DFT results

thermal ALD of TiAl on Al-terminated γ-TiAl(110) from TiBr4, then AlH3(N(CH3)3), doses: 10 Pa for 2 s then 100 Pa for 10 s, with 5 s purges
functional: a mean-field microkinetic model on r2SCAN+rVV10//rev-vdW-DF2 (worse than guessing on published processes)
remark: this model missed its lab check; some by-products' volatility is assumed; the slab's lower magnetic state isn't used; the cycles deposit an excess of the co-reactant's metal; the amount may depend on the film's assumed reach; the co-reactant alone keeps depositing its own metal
net growth per cycle of aluminum at a deposition temperature of 400 °C: 3900 atoms/nm²
net growth per cycle of titanium at a deposition temperature of 400 °C: 0.00 atoms/nm²